Bi<sub>3</sub>SbS<sub>4</sub>Te<sub>2</sub> (space group #6) by HSE06+D3(BJ) -> calculated VBM–CBM gap 1.4 eV
Ba<sub>3</sub>Al<sub>2</sub> (space group #164), same cell size and shape as Ba<sub>3</sub>Mg<sub>2</sub> by TM -> calculated VBM–CBM gap 0.0 eV
CaTiF6 (space group Fm-3m), +1% uniaxial strain along [110] by DFT-HSE06 -> calculated VBM–CBM gap 7.1 eV
La<sub>3</sub>O<sub>4</sub>Cl (space group #123) by DFT-HSE06 -> calculated VBM–CBM gap 3.9 eV